Simulation summary

Calculations on PtInSn (F-43m) with r2SCAN yield a bulk modulus B_0 of 108 GPa.

With r2SCAN, we obtain for Pt2Mo-type MoNi2 a bulk modulus B_0 of 257 GPa.

Calculations on Cu2PtCl4F2 (C2/m) with r2SCAN+rVV10 yield a bulk modulus B_0 of 21 GPa.

With PBE, we obtain for Eu2Mg (I4/mcm) a bulk modulus B_0 of 18 GPa.